Calculated properties

[r2SCAN] Y7TaPd40Sn8 (I4/mmm): calculated density = 10.00 g/cm³, E_hull (compound itself excluded from the hull) = 20 meV atom⁻¹, cohesive energy of the solid = 4.74 eV/atom, density of states at the Fermi energy = 0.19 per eV per atom
[r2SCAN+rVV10] NiAuBi2 (P-3m1): calculated density = 12.66 g/cm³, E_hull (compound itself excluded from the hull) = -10 meV atom⁻¹, cohesive energy of the solid = 3.47 eV/atom, density of states at the Fermi energy = 0.44 per eV per atom
[r2SCAN] hP12-WB2 (P63/mmc): calculated density = 12.45 g/cm³, E_hull (compound itself excluded from the hull) = 34 meV atom⁻¹, cohesive energy of the solid = 7.12 eV/atom, density of states at the Fermi energy = 0.25 per eV per atom [measured: WB2 (hexagonal): density 12.75 g/cm³]
[r2SCAN] AlSiCN (P3m1): calculated density = 3.24 g/cm³, E_hull (compound itself excluded from the hull) = 33 meV atom⁻¹, cohesive energy of the solid = 6.10 eV/atom
[r2SCAN] HfTi3As2 (I4mm): calculated density = 7.83 g/cm³, E_hull (compound itself excluded from the hull) = 15 meV atom⁻¹, density of states at the Fermi energy = 0.50 per eV per atom
[r2SCAN] KSrVO4 (P212121), no spin: calculated density = 3.72 g/cm³, cohesive energy of the solid = 5.55 eV/atom
[r2SCAN] PrRhGe (Pnma): calculated density = 8.62 g/cm³, E_hull (compound itself excluded from the hull) = 28 meV atom⁻¹, density of states at the Fermi energy = 0.68 per eV per atom
[r2SCAN+rVV10] La3TlN (Pm-3m): calculated density = 7.90 g/cm³, cohesive energy of the solid = 4.99 eV/atom, density of states at the Fermi energy = 0.437 per eV per atom